DFT results

EAM (force field) run on Mo₇Ag (space group P4/mmm) finished: bulk modulus K = 220 GPa
PBEsol run on Mo2GaC (space group P-6m2) finished: bulk modulus K = 231 GPa